Calculated properties

crystal; system; functional; remark; result
pair of neutral Cu atoms in vacuum; lowest electronic state found, head-on collision, vs. center-of-mass energy; scalar-relativistic LDA; not checked against measurements; "r_min at 1000 eV 0.536 Å; r_min at 3000 eV 0.3828 Å"
an isolated pair of neutral Y and Zr atoms; lowest electronic state found, head-on collision, by centre-of-mass energy; scalar-relativistic Hartree-Fock; not checked against measurements; "r_min at 1000 eV 0.649 Å; r_min at 3000 eV 0.4647 Å"
isolated system of one neutral vanadium atom and one neutral selenium atom; lowest electronic state found, head-on collision, vs. center-of-mass energy; scalar-relativistic MP2; "not checked against measurements; less sure, as one determinant describes the pair poorly"; r_min at 30 eV 1.280 Å
isolated system of one neutral fluorine atom and one neutral mercury atom; lowest electronic state found, head-on collision, vs. center-of-mass energy; scalar-relativistic Hartree-Fock; not checked against measurements; "r_min at 1000 eV 0.516 Å; r_min at 3000 eV 0.3503 Å"
isolated system of one neutral copper atom and one neutral cesium atom; lowest electronic state found, head-on collision, vs. center-of-mass energy; scalar-relativistic Hartree-Fock; not checked against measurements; "r_min at 3 eV 2.115 Å; r_min at 10 eV 1.709 Å; r_min at 30 eV 1.407 Å; r_min at 100 eV 1.113 Å; r_min at 300 eV 0.880 Å; r_min at 1000 eV 0.643 Å"
isolated system of one neutral tin atom and one neutral rhenium atom; lowest electronic state found, head-on collision, vs. center-of-mass energy; scalar-relativistic PBE0; not checked against measurements; "r_min at 300 eV 0.990 Å; r_min at 1000 eV 0.744 Å; r_min at 3000 eV 0.549 Å"
an isolated pair of neutral C and P atoms; lowest electronic state found, head-on collision, by centre-of-mass energy; scalar-relativistic CCSD(T); not checked against measurements; "r_min at 1 eV 1.210 Å; r_min at 3 eV 1.172 Å; r_min at 10 eV 1.080 Å; r_min at 30 eV 0.933 Å; r_min at 100 eV 0.692 Å; r_min at 300 eV 0.4741 Å"
an isolated pair of neutral S and Au atoms; lowest electronic state found, head-on collision, by centre-of-mass energy; scalar-relativistic Hartree-Fock; not checked against measurements; "r_min at 1 eV 1.857 Å; r_min at 3 eV 1.754 Å; r_min at 10 eV 1.556 Å; r_min at 30 eV 1.331 Å; r_min at 100 eV 1.066 Å; r_min at 300 eV 0.838 Å"